Calculations on a missing Se atom (V_Se) in ordered Mg₀.₅Cd₀.₅Te₀.₇₅Se₀.₂₅ [C2, no. 5] (in the growth that favours it most) with r2SCAN+rVV10 with HSE06 band edges yield a formation energy in the +2 charge state with the Fermi level at the valence band maximum of -0.33 eV, a formation energy in the +1 charge state with the Fermi level at the valence band maximum of 1.12 eV, a formation energy in the 0 charge state with the Fermi level at the valence band maximum of 1.64 eV, a formation energy in the -1 charge state with the Fermi level at the valence band maximum of 3.92 eV and a formation energy in the -2 charge state with the Fermi level at the valence band maximum of 6.30 eV.
Calculations on O on As's site next to Si on Ga's site in zinc-blende GaAs [F-43m] with HSE06 yield a pair binding energy (Fermi level at the valence band maximum, energy cost of separating the pair) of 0.17 eV, a pair binding energy (Fermi level in the middle of the gap, energy cost of separating the pair) of 0.31 eV and a pair binding energy (neutral defects, energy cost of separating the pair) of 1.35 eV.
Calculations on a Sb dopant on a Te site (Sb_Te) in Ba₂SrTeO₆ [R3̄, no. 148] with r2SCAN with HSE06 band edges yield a luminescence band width at 300 K for capture of an electron by the defect with charge 0 of 0.72 eV.
Calculations on a Hf dopant on an In site paired with a Ge dopant on an In site (Hf_In–Ge_In) in c-In₂O₃ with r2SCAN yield a pair binding energy ((Ge_In-Hf_In)²⁺ formed from Ge_In⁺ + Hf_In⁺, energy cost of separating the pair) of -0.31 eV.
With r2SCAN+rVV10 with HSE06 band edges, we obtain for a Sn dopant on a Sb site (Sn_Sb) in La₃SbS₆ [Cmc2₁, no. 36] (in the growth that favours it most) an E_form (EF at midgap) of 0.33 eV.
With r2SCAN with HSE06 band edges, we obtain for Fe on Ge's site in Be2GeSiAs4 [I-4] a transition level ε(0/-) measured from the VBM of 0.34 eV and a transition level ε(0/-) measured down from the CBM of 0.92 eV.
With r2SCAN, we obtain for the (100) surface of Mg₂PdIn [P4/mmm, no. 123] (terminated by half a layer of PdIn, with 2 Mg beneath) an azimuthally averaged tensile surface stress of 1.4 N/m.
Calculations on the (0001) surface of nevskite (BiSe) [P-3m1] (ending in Se over Bi, Se, Bi, Se and Bi) with r2SCAN+rVV10 yield a work function φ of 4.90 eV.
With r2SCAN with HSE06 band edges, we obtain for a Mg dopant on a Tm site (Mg_Tm) in RbTmO₂ [R3̄m, no. 166] a non-4f unpaired-electron count for net charge +1 of 0.00, a non-4f unpaired-electron count for net charge 0 of 1 and a non-4f unpaired-electron count for net charge -1 of 0.00.
Calculations on the (001) surface of Ca₃IrO₆ [P2₁/c, no. 14] (O-terminated, with O and CaIr beneath, from the bulk band edges) with HSE06 yield a VBM depth below vacuum of 6.03 eV.
With r2SCAN, we obtain for an Y dopant on a Zr site paired with a Si dopant on a Zr site (Y_Zr–Si_Zr) in m-ZrO₂ (remark: some electrons of Si_Zr–Y_Zr(-3) may be the host's own; some electrons of Si_Zr(-2) may be the host's own) a pair binding energy ((Si_Zr-Y_Zr)³⁻ formed from Si_Zr²⁻ + Y_Zr⁻, energy cost of separating the pair) of -0.13 eV.
Calculations on a Fe dopant on a Zn site (Fe_Zn) in sphalerite ZnSe with r2SCAN with HSE06 band edges yield an unpaired electron count at charge +1 of 5, an unpaired electron count at charge 0 of 4 and an unpaired electron count at charge -1 of 3.